{"compound": "defect chalcopyrite CdIn2Se4", "space_group": "I-4", "method": "derived from HSE06, and from the study of doping limits (r2SCAN+rVV10, against HSE06's band edges)", "span between the two doping limits [eV]": 1.31}